interfacial As replacing Si in the CSL-matched interface of Ti(0001) with B20 CoSi(001), interface of 6:15 surface cells, lattices rotated 0° relative to each other, Ti strain components 3.4% and -0.5%, one Si atom per 1.15 nm² replaced by the solute at 1.0 Å from the interface by r²SCAN (remark: not checked against measurements; an idealized interface, with no sites tried inside the Ti; the partner has distorted; r2SCAN probably overstates its magnetism; a lower structure may exist; a lower, rearranged form isn't counted; may not be fully relaxed; the host has moments that may be an artifact; the interface was relaxed in a higher electronic state) -> segregation energy from a substitutional site in bulk CoSi (negative if bound) -0.94 eV
Co-site Al at the commensurate B20 CoSi(001)/TiN(111) heterointerface, N-terminated on the TiN side, 1.15 nm² of interface per solute atom, surface cell ratio 6:15, relative rotation 0°, residual TiN strain 1.5% / -2.4% by RPBE (remark: not checked against measurements; an idealized interface, with no sites tried inside the TiN; the host has moments that may be an artifact; the interface was relaxed in a higher electronic state; the solute relaxes over 1 Å off that site) -> segregation energy from a substitutional site in bulk CoSi (negative if bound) (most stable site) -1.91 eV